formula & symmetry & theory & remark & result \\
\hline
Cd0.3125Hg0.6875Te/Mg0.25Cd0.75Te heterojunction, coherently strained to (001)-oriented CdTe & - & HSE06 with spin–orbit coupling & - & electron barrier from the first layer into the second 1.05 eV; hole barrier from the first layer into the second 0.485 eV; calculated first layer's gap 0.105 eV; calculated second layer's gap 1.64 eV \\
DyOs2SiC & Cmcm & r²SCAN & - & volume 15.1 Å³/atom \\
Gd2BiO2(101)/AlGaN2(100) [wurtzite (11-20)] junction & - & r²SCAN+rVV10 & this method failed a lab check: work of separation & work of separation 1.79 J/m² \\
BaSnO3(100)/Rb2HgO2(001) junction & - & r²SCAN+rVV10 & - & work of separation 1.78 J/m²; shortest distance across 2.19 Å; interface dipole 4.04 eV \\